* monoclinic V-W-Mo compound V₃W₄Mo₄ (space group C2/m): r2SCAN calculated Eg^SOC 0.00 eV